PBEsol gives GaGe (No. 216) (in the unit cell of SnGe) an elastic constant C44 of 11.54 GPa.

SevenNet-l3i5 (machine-learned potential) predicts that Al₃As₂Sb (No. 20) has a bulk modulus of 60 GPa.